{"formula": "Sc4ZnSnN2", "sg": "P-6m2", "xc": "DFT (r2SCAN)", "density of states at the Fermi energy including spin-orbit interaction [per eV per atom]": 0.58}
{"formula": "orthorhombic Co1 Hf1 Zr1", "sg": "Ima2, orthorhombic", "xc": "DFT (r2SCAN)", "density of states at the Fermi energy including spin-orbit interaction [per eV per atom]": 0.76, "atomization energy per atom with SOC [eV per atom]": 5.60}
{"formula": "triclinic Au3 Sb2 Sr1", "sg": "P-1, triclinic", "xc": "r²SCAN+rVV10", "density of states at the Fermi energy including spin-orbit interaction [per eV per atom]": 0.17}
{"formula": "AgPu4O12", "sg": "C2/m", "xc": "DFT (r2SCAN)", "density of states at the Fermi energy including spin-orbit interaction [per eV per atom]": 0.15}
{"formula": "orthorhombic Ge4 Ir2 La3 Pt2", "sg": "Immm, orthorhombic", "xc": "DFT (r2SCAN)", "density of states at the Fermi energy including spin-orbit interaction [per eV per atom]": 0.53}
{"formula": "orthorhombic Mg2 Pd5 Sb1", "sg": "Pbam, orthorhombic", "xc": "DFT (r2SCAN)", "density of states at the Fermi energy including spin-orbit interaction [per eV per atom]": 0.39}
{"formula": "orthorhombic Al1 Si2 Th2", "sg": "Immm, orthorhombic", "xc": "DFT (r2SCAN)", "density of states at the Fermi energy including spin-orbit interaction [per eV per atom]": 0.49}
{"formula": "monoclinic Cs2 Sb1 Tl3", "sg": "C2/c, monoclinic", "xc": "DFT (r2SCAN)", "density of states at the Fermi energy including spin-orbit interaction [per eV per atom]": 0.31}
{"formula": "Y3ScIr8", "sg": "R3m", "xc": "DFT (r2SCAN)", "density of states at the Fermi energy including spin-orbit interaction [per eV per atom]": 0.69, "atomization energy per atom with SOC [eV per atom]": 6.48}
{"formula": "orthorhombic Pd1 Ta2", "sg": "Fmmm, orthorhombic", "xc": "DFT (r2SCAN)", "density of states at the Fermi energy including spin-orbit interaction [per eV per atom]": 0.75}
{"formula": "trigonal F6 Hg3 Ru1", "sg": "P-31m, trigonal", "xc": "DFT (r2SCAN)", "density of states at the Fermi energy including spin-orbit interaction [per eV per atom]": 0.18}
{"formula": "orthorhombic La3 Pt5 Zn6", "sg": "Pmmn, orthorhombic", "xc": "DFT (r2SCAN)", "density of states at the Fermi energy including spin-orbit interaction [per eV per atom]": 0.52, "atomization energy per atom with SOC [eV per atom]": 4.14}